Simulation summary

Within r2SCAN+rVV10, bare TaN(100) in the cubic structure following fluorine adsorption, 2.6 × 10¹⁴ cm⁻² F added (0.77 nm² cell) (remark: the starting surface has a lower form) is found to have an avg. Bader partial charge prior to modification, surface Ta binding 1 added F of 1.90 e, a mean net atomic charge (Bader) after modification, surface Ta with 1 added F neighbors of 2.31 e, a pre-modification average Ta–N back-bond distance (bonds that remain unbroken) at surface Ta sites that bind 1 added F of 2.189 Å and a d_bb(Ta–N), mean over intact back bonds, after modification, surface Ta bonded to 1 added F of 2.225 Å. Within PBEsol (partly with r2SCAN force constants) + T-matrix and Boltzmann transport, antimony substituting for beryllium (Sb_{Be}) in wurtzite beryllium monoxide (charge +1, no free-carrier scattering, averaged over directions) (remark: the same calculation in r2SCAN missed its lab check on dopants that give free carriers; the defect's scattering is probably a little low) is found to have a 300 K lattice thermal conductivity at a defect density of 1E17 cm-3 of 370 W/(m·K), a phononic thermal conductivity at 300 K with 1 × 10¹⁸ defects per cubic centimeter of 358 W/(m·K), a lattice thermal conductivity (LTC) with 1 × 10^19 defects/cm^3 at T = 300 K of 289 W/(m·K), a lattice heat conductivity for 1 × 10²⁰ defects per cubic centimetre at 300 K of 115 W/(m·K) and a lattice thermal conductivity κ_L (300 K, 1e21 defects/cm³) of 21.0 W/(m·K). Within ωB97M-V//ωB97X-D3(BJ), the gas-phase dissociation TMDSO⁺ → (CH3)2SiHOSiH(CH2)CH3 + H⁺ (parent molecule: 1,1,3,3-tetramethyldisiloxane) (remark: not checked against measurements) is found to have a ΔE_diss(0 K) of 8.38 eV. Within r2SCAN on r2SCAN+rVV10 geometries, one NH3 molecule in hydrogenated amorphous silicon carbonitride (SiCN:H) with 21% H (modelled as Si46N32C26H28) (remark: not checked against measurements; the glass is a bond-switching model; for the intact gas, which may also react with the glass; in some cells one of the path's saddles is unconfirmed, so the barrier may be too low, or a lower path may be missing, or counted from a lower form of the glass) is found to have an activation energy for permeation, from the gas phase to the top of the easiest path through the glass (median of 5 cells) of 2.13 eV and a median percolation barrier for diffusion through 5 glass cells, each measured from its deepest site of 2.45 eV. A recoiling O atom in HfO2 (monoclinic baddeleyite structure, axes a < b < c, β = 99°, bonded to 4 Hf, 192-atom cell at 0 K, kicked along [-1 0.34 0.28], 20° from pointing at a bonded neighbour, on a line that passes 0.7 Å from the Hf atom 2.0 Å ahead, one trajectory after a recoil of 29.7 eV) was studied in r2SCAN molecular dynamics (remark: the pseudopotentials are a few % off in the closest collision), where its recoil atom displacement after 3.01 fs equals 0.56 Å, its recoil atom displacement after 3.65 fs equals 0.67 Å, its recoil atom displacement after 5.89 fs equals 0.98 Å, its recoil atom displacement after 8.82 fs equals 1.13 Å, its recoil atom displacement after 12.27 fs equals 1.21 Å and its recoil atom displacement after 18.48 fs equals 1.42 Å. Within r2SCAN+rVV10, methoxo(methyl)bis(methylcyclopentadienyl)hafnium adsorbed on a full inhibitor layer of 3-hexyne (bound by hexyne → C6H9* + ½ H2; 2.7 per nm²) on bare Cu(111) surface (1.48 nm² cell) (remark: not checked against measurements) is found to have an energy change on adsorption of the intact molecule (negative if bound) of -0.72 eV. Within RPBE on r2SCAN geometries, vacancy-mediated tungsten self-diffusion in ditungsten nitride in I4_1/amd (self-diffusion) (remark: not checked against measurements; may be off by 1 eV or more, as the host rearranges round the W vacancy; the host's order may not be its lowest; two searches gave different forms of the vacancy; activation energies built on it missed their lab check) is found to have a migration barrier in all three dimensions of 5.56 eV. the coincidence interface of Ir(111) with Ti(0001) (matched at 16:13 surface cells, rotated by 13.9°, Ti strained by 2.7% and 2.7%) was studied in DFT (PBEsol) (remark: not checked against measurements; an idealized interface; the interface's composition is only metastable), where its work of cleaving inside the Ir, leaving its interfacial layer attached equals 3.85 J/m^2. The reaction Al-N + H2 → Al-H + H-N of one molecule with one Al-N bond in amorphous AlN (lowest found in a search over such bonds) was studied in r2SCAN+rVV10 (remark: this method missed its lab check on reaction energies; a learned potential made the glass; the search is unsure in glasses with a metal; the attacked bond doesn't fully break), where its reaction energy relative to the gas-phase molecule and the pristine glass (negative = exothermic) equals -0.97 eV. Within ωB97M-V/SMD//B3LYP-D4, the aqueous cleavage of the Ge-O bond of Ge(GeH3)3-OH (a cluster model of germanium) by F⁻ (3 further explicit waters, etchant at 1 mol/L, associative path) (remark: this method missed its lab check) is found to have an electronic energy of the pre-reaction complex with respect to the separated reactants of -44.3 kJ/mol, a relative electronic energy of the adduct intermediate (separated reactants set to zero) of -21.1 kJ/mol, an E_elec(TS2, Ge–O breaking and H transfer) − E_elec(separated reactants) of 16.9 kJ/mol and an electronic energy of the product complex relative to the isolated reactants of -9.8 kJ/mol. Within r2SCAN+rVV10, a free-standing (011) slab of monoclinic (P21/c) ZrO2 with 8 cation layers (with 4 H2O taken up on each face per 38 Å² cell) (remark: not checked against measurements) is found to have a Δd_1,2/d_bulk (cation layers counted from the surface, average of both surfaces) of 2.7 %, a Δd_2,3/d_bulk (cation layers counted from the surface, average of both surfaces) of -0.9 %, a Δd_3,4/d_bulk (cation layers counted from the surface, average of both surfaces) of 1.8 % and a Δd_4,5/d_bulk (cation layers counted from the surface, average of both surfaces) of -0.4 %. an O vacancy with added 2 H near the interface of amorphous SiO2 on amorphous InGaZnO4 (model 2) (3.2 Å into the amorphous InGaZnO4 from interface 1) was studied in DFT (r2SCAN) (remark: one site in one model; the passivant doesn't stay bonded at the defect; the defect moves or rebonds away from this site; an unsure charge correction; its depth differs with its charge; not checked against measurements), where its dissociation energy into 2 separate interstitial H atoms 5.0 Å into amorphous InGaZnO4 (positive if bound), Fermi level at the conduction band minimum of amorphous InGaZnO4 equals 1.02 eV.